Ca2Cl2N2Si (space group #12), under an applied pressure of 2 GPa by r2SCAN meta-GGA -> bulk modulus 57 GPa
α-silicon nitride (space group #159), under uniaxial strain of -3% in the [1-100] direction by r2SCAN meta-GGA -> strain energy E_s 10.78 meV per atom, stress along the uniaxial loading direction (positive for tension) -10.79 GPa
Cu2Ni2Ru (space group #12), (100)-plane biaxial strain: +1.5% by GGA-PBEsol -> net magnetic moment μ 0.37 μB/atom
AlAsGaSb (space group #160), under an applied pressure of 3 GPa by GW (G₀W₀@PBE) -> calculated minimum vertical band gap 1.212 eV
AsBaSr (space group #139) by GGA-PBE -> near-Fermi-level density of states (DOS, window half-width ≈ 0.2 eV) 0.445 states/eV per atom
Ti2SeS (space group Pmm2) by GFN1-xTB (tight binding) -> near-Fermi-level density of states (DOS, window half-width ≈ 0.2 eV) 3.092 states/eV per atom, Fermi-surface average of v_F 0.387 10⁵ m/s
Pb2CdSe3 (space group P-3m1) by GGA-PBE -> elastic-constant Debye temperature T_D 178.9 K
AlLuO6Sc2 (space group #146) by RPBE -> V/N 11.7 A^3/atom
AgAs3Cu4S4 (space group #6), (001)-plane biaxial strain: +0.75% by GGA-PBE -> longest Ag–X distance (X = first-shell neighbor) 2.787 Å, strain along the (001) plane normal -0.766 %
zinc blende ZnS, (110)-plane biaxial strain: -0.75% by GGA-PBEsol -> calculated electronic band gap 2.10 eV [measured: unstrained ZnS (cubic, F-43m): band gap = 3.8 eV (single crystal)]
iron(II) selenide, free-standing 2D crystal, -1% uniaxial strain along the shortest lattice vector by GGA-PBE (remark: doubtful) -> near-Fermi-level density of states (DOS, window half-width ≈ 0.2 eV) 0.726 states/eV per atom, strain energy E_s 0.540 meV per atom, 2D uniaxial stress σ (positive in tension) -0.498 N/m
Mn2SeTe (space group P2/m) by PET-OMat-S (machine-learned potential) -> formation energy from the elements -0.18 eV per atom
SbNbAs2Cl2 (space group P-6m2) by PBE+D3(BJ) (remark: doubtful) -> average nearest-neighbor distance ⟨d_NN⟩ 2.801 Å, a 3.120 Å, unit-cell parameter c 14.80 Å, ⟨d⟩ from the Sb site to its 12 NNs 3.094 Å
CoPd (space group P-6m2), +1.5% uniaxial strain along [0001] by EAM (force field) -> frequency of the lowest Γ-point optical mode (negative values denote imaginary frequencies) 111.5 1/cm
lead metaniobate (space group #146), ε_biax = +1.5% in the (0001) plane, all other strains zero by GGA-PBEsol (remark: doubtful) -> direction-averaged hole mass m_h (harmonic mean) 2.260 m₀
Sb2GaP2As (space group Imm2), on the lattice of In2GaP2As by GGA-PBEsol -> near-Fermi-level density of states (DOS, window half-width ≈ 0.2 eV) 0.565 states/eV per atom
h-boron nitride, ε_biax = +2.4% in the (0001) plane, all other strains zero by vdW-DF-cx (remark: doubtful) -> direction-averaged hole mass m_h (harmonic mean) 0.909 m₀
Mo2NbTi (space group #225) by GGA-PBEsol -> elastic constant C44 36.22 GPa, direction-averaged Drude plasma frequency 7.836 eV, bulk resistivity × MFP, directional mean 5.175 10⁻¹⁶ Ω m², Poisson's ratio (Hill) 0.389, polycrystalline longitudinal elastic wave velocity v_l 5.623 km/s, polycrystalline transverse sound velocity 2.399 km/s
TiLi2Al (space group Fm-3m) by GGA-PBE -> formation energy from the elements 0.07 eV per atom
B3Ca4O10Sb (space group #8) by PBE+D3 -> calculated electronic band gap 2.67 eV
ordered ZnS0.8Te0.2 (space group #160) by Stillinger-Weber (force field) (remark: without LO-TO splitting) -> highest Γ-point phonon frequency 453 1/cm
Fe2H2HfTi (space group #38), ε_biax = +1.6% in the (001) plane, all other strains zero by GGA-PBE (remark: doubtful) -> largest single-site spin moment (m_max) 0.333 μB
FeGeNi2 (space group #123) by r2SCAN meta-GGA (remark: not the ground state) -> calculated electronic band gap 0.00 eV
GaInO3 (space group #148), ε_biax = +2% in the (0001) plane, all other strains zero by SevenNet-l3i5+D3(BJ) (machine-learned potential) -> strain energy E_s 12.44 meV per atom, half-trace of the in-plane stress tensor (compression negative) 8.352 GPa